Ag4Au4Sn [#139] | r2SCAN | formation energy: -0.04 eV per atom
MgPdZn2 [I4/mmm] | r2SCAN | formation energy: -0.44 eV per atom